[PBEsol at r2SCAN's lattice] w-aluminium nitride, complex formed by hydrogen in an interstitial position and aluminum-site magnesium, charge 0, Cs symmetry: bond length r(H–N) in the defect centre = 1.050 angstrom, H···N distance from the defect H atom to the nearest acceptor it points toward = 2.153 angstrom